DFT results

formula & symmetry & case & method & result \\
\hline
columbium carbide & P$\bar{6}$m2 & on the lattice of NbN & PBEsol & average distance from each atom to its closest neighbor 2.216 Å; average distance from the C site to its 6 nearest neighbors 2.216 Å \\
AlInSb$_{2}$ & P$\bar{4}$m2 & - & WC & conduction-band effective mass 0.03 m_e \\